Computed values

The reaction Si2H6(g) → SiH3* + SiH3* (dissociative adsorption; SiH3 goes to the Ga atom and SiH3 to the As atom) at two bonded surface atoms (bare Ga and bare As) on clean GaAs(111)A-2×2 (1.66 nm² cell) was studied in r2SCAN+rVV10, where its Si–Ga distance for the bond formed in the reaction, in the product equals 2.40 Å and its Si–As distance for the bond formed in the reaction, in the product equals 2.36 Å.